First-principles data

Within transition-state theory on RPBE//r²SCAN+rVV10, the reaction O-GeCl3* + NH3 → O-GeCl2(NH2)* + HCl (co-reactant's ligand exchange; following O-H* + GeCl4 → O-GeCl3* + HCl; the grafted Ge is bonded to one O of the surface) on SiO2(101) (α-cristobalite, 4.9 single silanols/nm²) (1.63 nm² cell) (remark: r2SCAN+rVV10 missed its lab check on barriers) is found to have a log10(r/s⁻¹) per free site from the gas at 1 Torr and 100 °C of -3.2, a log10(r/s⁻¹) per free site from the gas at 1 Torr and 200 °C of -2.3, a log10(r/s⁻¹) per free site from the gas at 1 Torr and 300 °C of -1.7, a log10(r/s⁻¹) per free site from the gas at 1 Torr and 400 °C of -1.3, a log10(k_f/s⁻¹) at 100 °C starting from the adsorbed pre-reaction complex of 5.8 and a log10(k_f/s⁻¹) at 200 °C starting from the adsorbed pre-reaction complex of 7.2.